Calculated properties

## Ni2IrGe4 [R-3m, no. 166]
DFT-LDA results
average volume per atom: 14.8 Å3/atom

## RuLuKH6 [F-43m, no. 216]
HSEsol+SOC results
computed bandgap energy: 3.57 eV